electron-attachment-induced fragmentation of vapor-phase CH₂ into CH⁻ and neutral H by B2GP-PLYP-D3(BJ)//ωB97X-D3(BJ) (remark: not checked against measurements) → 0 K thermochemical limit for the reaction 3.13 eV
electron-impact cracking of BClI₂ gas to BClI⁺ + I + 2e⁻ by PBE0-D3(BJ)//ωB97X-D3(BJ) (remark: not checked against measurements) → 0 K thermochemical limit for the reaction 10.49 eV
ionizing collision of an electron with a free SiCl₂Br₂ molecule producing SiClBr₂ + Cl⁺ + 2e by PBE0-D3(BJ)//ωB97X-D3(BJ) (remark: not checked against measurements) → 0 K thermochemical limit for the reaction 17.41 eV
dissociative ionization of gas-phase CF₃CH=CHCF₃ by electron impact to give H⁺ + CF₃CHCCF₃ + 2e⁻, parent molecule: (E)-1,1,1,4,4,4-hexafluoro-2-butene by r2SCAN-D4//ωB97X-D3(BJ) → 0 K thermochemical limit for the reaction 18.27 eV
the gas-phase dissociative ionization e⁻ + CFCl3 → CFCl2 + Cl⁺ + 2 e⁻ by B2GP-PLYP-D3(BJ)//ωB97X-D3(BJ) (remark: this method's mean absolute error is over its lab check's limit) → 0 K thermochemical limit for the reaction 15.97 eV
gas-phase dissociative ionization e⁻ + NbMe5 → NbMe4 + CH3⁺ + 2 e⁻ by B2GP-PLYP-D3(BJ)//ωB97X-D3(BJ) (remark: not checked against measurements) → 0 K thermochemical limit for the reaction 11.72 eV
gas-phase dissociative electron attachment e⁻ + AlMe2Cl → AlMe2⁻ + Cl by r2SCAN-D4//ωB97X-D3(BJ) (remark: not checked against measurements) → 0 K thermochemical limit for the reaction 4.48 eV
reaction CBr₂I₂(g) + e⁻ → CBrI₂(g) + Br⁻(g) by B2GP-PLYP-D3(BJ)//ωB97X-D3(BJ) (remark: not checked against measurements) → 0 K thermochemical limit for the reaction -1.02 eV
the gas-phase dissociative ionization e⁻ + CH3CHF2 → CHF2CH2⁺ (rearranged) + H + 2 e⁻, parent molecule: 1,1-difluoroethane by ωB97M-V//ωB97X-D3(BJ) → 0 K thermochemical limit for the reaction 11.89 eV
gas-phase dissociative electron attachment e⁻ + NEtMe2 → CH2NMe2⁻ + CH3, parent molecule: ethyldimethylamine by PBE0-D3(BJ)//ωB97X-D3(BJ) (remark: not checked against measurements) → 0 K thermochemical limit for the reaction 3.74 eV
gas-phase ion-pair formation e⁻ + Hf(NH2)(NMe2) → Hf(NMe2)⁺ + NH2⁻ + e⁻ by CCSD(T)//ωB97X-D3(BJ) (remark: not checked against measurements; spin-contaminated) → 0 K thermochemical limit for the reaction 9.68 eV
gas-phase dissociative ionization e⁻ + V(O)Me → VMe⁺ + O + 2 e⁻ by B2GP-PLYP-D3(BJ)//ωB97X-D3(BJ) (remark: not checked against measurements; a structure keeps a stray imaginary mode) → 0 K thermochemical limit for the reaction 13.25 eV
gas-phase electron-impact dissociative ionization RuCl(CO) + e⁻ → CO⁺ + RuCl + 2e⁻ by r2SCAN-D4//ωB97X-D3(BJ) (remark: not checked against measurements; a ground state's spin is unsure) → 0 K thermochemical limit for the reaction 16.11 eV
the gas-phase dissociative ionization e⁻ + BFI → BI + F⁺ + 2 e⁻ by CCSD(T)//ωB97X-D3(BJ) (remark: not checked against measurements) → 0 K thermochemical limit for the reaction 22.83 eV
gas-phase electron-impact dissociative ionization e + CF₃COF → CF₃⁺ + FCO + 2e, parent molecule: trifluoroacetyl fluoride by ωB97M-V//ωB97X-D3(BJ) → 0 K thermochemical limit for the reaction 12.82 eV
formation of the OH⁺ fragment ion via e⁻ + Pb(OH) → Pb + OH⁺ + 2e⁻ in the gas phase by ωB97M-V//ωB97X-D3(BJ) (remark: not checked against measurements; an atom's spin-orbit lowering may be too small) → 0 K thermochemical limit for the reaction 15.81 eV
gas-phase dissociative electron attachment e⁻ + VO(OiPr) → V(OiPr) + O⁻ by PBE0-D3(BJ)//ωB97X-D3(BJ) (remark: not checked against measurements) → 0 K thermochemical limit for the reaction 4.82 eV
the gas-phase ion-pair formation e⁻ + SiMe(OEt)2 → SiMe(OEt)⁺ + OEt⁻ + e⁻ by PBE0-D3(BJ)//ωB97X-D3(BJ) (remark: not checked against measurements) → 0 K thermochemical limit for the reaction 9.47 eV
gas-phase dissociative electron attachment e⁻ + HMe-amd → CH3NHC(CH3)NCH2⁻ + H, parent molecule: N,N'-dimethylacetamidine by CCSD(T)//ωB97X-D3(BJ) (remark: not checked against measurements) → 0 K thermochemical limit for the reaction 3.54 eV
the gas-phase dissociative electron attachment e⁻ + AsOF → AsO⁻ + F by B2GP-PLYP-D3(BJ)//ωB97X-D3(BJ) (remark: not checked against measurements) → 0 K thermochemical limit for the reaction 3.54 eV
gas-phase dissociative electron attachment e⁻ + Sb(OMe)3 → Sb(OMe)2⁻ + OCH3 by ωB97M-V//ωB97X-D3(BJ) (remark: not checked against measurements) → 0 K thermochemical limit for the reaction 1.98 eV
gas-phase electron-impact dissociative ionization HfF(OH)₂ + e⁻ → OH⁺ + HfF(OH) + 2e⁻ by r2SCAN-D4//ωB97X-D3(BJ) (remark: not checked against measurements) → 0 K thermochemical limit for the reaction 18.66 eV
ionizing collision of an electron with a free WOBr molecule producing WBr + O⁺ + 2e by B2GP-PLYP-D3(BJ)//ωB97X-D3(BJ) (remark: not checked against measurements) → 0 K thermochemical limit for the reaction 21.40 eV
the gas-phase dissociative electron attachment e⁻ + SiCl2BrI → SiCl2I⁻ + Br by B2GP-PLYP-D3(BJ)//ωB97X-D3(BJ) (remark: not checked against measurements) → 0 K thermochemical limit for the reaction 0.76 eV
the gas-phase dissociative ionization e⁻ + Mg(OEt)2 → Mg(OEt)⁺ + OEt + 2 e⁻ by ωB97M-V//ωB97X-D3(BJ) (remark: not checked against measurements; a structure keeps a stray imaginary mode) → 0 K thermochemical limit for the reaction 11.21 eV
gas-phase dissociative electron attachment e⁻ + SiF(NMe2) → Si(NMe2) + F⁻ by ωB97M-V//ωB97X-D3(BJ) (remark: not checked against measurements) → 0 K thermochemical limit for the reaction 3.07 eV
gas-phase electron-impact dissociative ionization SrBr + e⁻ → Sr⁺ + Br + 2e⁻ by r2SCAN-D4//ωB97X-D3(BJ) (remark: not checked against measurements) → 0 K thermochemical limit for the reaction 9.46 eV
gas-phase dissociative ionization e⁻ + InBr3(SMe2) → InBr3 + Me2S⁺ + 2 e⁻ by r2SCAN-D4//ωB97X-D3(BJ) (remark: not checked against measurements) → 0 K thermochemical limit for the reaction 9.49 eV
gas-phase ion-pair formation e⁻ + SiF3(StBu) → SiF2(StBu)⁺ + F⁻ + e⁻ by PBE0-D3(BJ)//ωB97X-D3(BJ) (remark: not checked against measurements) → 0 K thermochemical limit for the reaction 10.57 eV
ionizing collision of an electron with a free NiOCl molecule producing NiO + Cl⁺ + 2e by r2SCAN-D4//ωB97X-D3(BJ) (remark: not checked against measurements) → 0 K thermochemical limit for the reaction 16.80 eV
electron-attachment-induced fragmentation of vapor-phase IrH₂F₂ into IrHF₂⁻ and neutral H by r2SCAN-D4//ωB97X-D3(BJ) (remark: not checked against measurements) → 0 K thermochemical limit for the reaction 0.35 eV
the gas-phase dissociative electron attachment e⁻ + Mg(EtCp) → Mg + EtCp⁻ by CCSD(T)//ωB97X-D3(BJ) (remark: not checked against measurements) → 0 K thermochemical limit for the reaction 0.18 eV